HSE06 gives trirutile Fe₂LiF₆ (space group P4₂/mnm) a computed electronic band gap of 0.88 eV.
r2SCAN predicts that Sm-123 (Cu₃SmBa₂O₇) has an Im ε_inter at ħω = 0.5 eV of 6.7, an Im ε_inter at ħω = 0.75 eV of 4.6, an Im ε_inter at ħω = 1 eV of 8.3, an Im ε_inter at ħω = 1.25 eV of 8.5, an Im ε_inter at ħω = 1.5 eV of 6.0 and an Im ε_inter at ħω = 2 eV of 3.4.